With DFT (PBEsol), we obtain for monoclinic In3As2Sb [Cm] an energy relative to the Cm ordering with 50% unlike pairs of 5.342 meV per atom.